DFT results

| Compound | Symmetry | Case | Theory | Remark | Result |
|---|---|---|---|---|---|
| RhSi (rhodium silicide) | Pnma | interstitial B, other low-energy B position, 3 Rh + 4 Si coordination, distance to nearest ideal Rh site 1.66 Å | r²SCAN | - | shortest B-Rh distance 1.94 Å; shortest B-Si distance 2.18 Å |
| boron at a coherent Σ3 (111)[1-10] twin boundary in face-centered cubic rhodium | - | interstitial solute, areal density 5.33 nm⁻² | r²SCAN | the solute's site lies off the boundary plane | shortest B-Rh distance 2.04 Å; Bader charge of the B solute 0.30 e; expansion normal to the boundary, relative to the clean one 0.30 Å |